Compound & Symmetry & Case & Method & Remark & Result \\
\hline
TiNi$_{2}$Pb & Fm$\bar{3}$m & on the lattice of TiNi2Sn & r2SCAN+rVV10 & - & net moment 0.00 μB per atom \\
Mg3Zn2SeTe4 & R3m & - & PET-OMAD-S (machine-learned potential) & - & lowest optical phonon at the zone centre (negative if imaginary) 24.35 cm⁻¹ \\
SrPb$_{4}$Se$_{5}$ & Immm & - & evGW0@PBEsol & - & calculated band gap 1.28 eV \\
NbSiC & P4/nmm & - & rSCAN & - & volume 12.0 Å³ per atom \\
ordered Hf$_{0.5}$Ti$_{0.5}$IrAgGa & P$\bar{4}$m2 & on the lattice of HfTiIr2Cu2Ga2 & HSE06 hybrid DFT & - & calculated band gap 0.00 eV \\
ordered Hg$_{0.75}$Zn$_{0.25}$Te & Pm & - & SCAN+rVV10 & doubtful: it includes the strain energy of another functional's geometry & energy of formation -0.19 eV per atom \\
Ba2GeO4 & I4/mmm & on the lattice of Ba2SnO4 & r2SCAN+D3(BJ) & without LO-TO splitting & top optical phonon 536 cm⁻¹ \\
Cd2Mg2S3Se & Pmm2 & - & WC & - & calculated band gap 1.86 eV \\
V$_{2}$MoTe$_{6}$ & C2/m & - & HISS & doubtful & density of states within about 0.2 eV of the Fermi level 0.186 states/eV per atom \\
PbSiTe$_{3}$ & P$\bar{3}$1m & - & r2SCAN+rVV10+SOC & - & energy of formation -0.17 eV per atom \\
ordered Rb$_{0.5}$Cs$_{0.5}$ScSe$_{2}$ & P$\bar{6}$m2 & - & r2SCAN+D3(BJ)+SOC & - & volume 27.8 Å³ per atom \\
In2Al3As2Sb3 & R3m & -3% biaxial strain in the (0001) plane & evGW@r2SCAN & - & calculated band gap 1.31 eV \\
Mn5Fe3 & R32 & - & SevenNet-l3i5 (machine-learned potential) & doubtful: the cell and its end members may not have kept one structure & energy of mixing from Mn and Fe in the Pm-3n structure 61.17 meV/atom \\
α-Pt$_{2}$Si & - & +2% uniaxial strain along [001], other dimensions held & HSE06 hybrid DFT & without LO-TO splitting & top optical phonon 317 cm⁻¹ \\
NbFeCoSi & F$\bar{4}$3m & - & BEEF-vdW & - & net moment 0.50 μB per atom \\
ordered RbCl$_{0.25}$Br$_{0.75}$ & Pm$\bar{3}$m & +2.4% uniaxial strain along [110], other dimensions held & WC & - & calculated smallest direct gap 4.267 eV \\